Computed values

Crystal & Symmetry & Method & Result \\
\hline
HfBeSi & I41md & r2SCAN+rVV10 & density 8.53 g/cm³; energy above competing phases 7 meV/atom; cohesive energy 5.82 eV/atom; states at Fermi level 0.06 per eV per atom \\
Y$_{3}$CuO$_{6}$ (yttrium copper oxide) & #2 & r2SCAN+U & energy of formation -3.12 eV/atom \\
Ca$_{3}$LaSb$_{3}$ (calcium lanthanum antimonide) & #198 & HSEsol & volume 30.5 Å³/atom \\
Ti$_{2}$InB$_{2}$ (titanium indium boride) & #187 & r2SCAN & energy of formation -0.80 eV/atom \\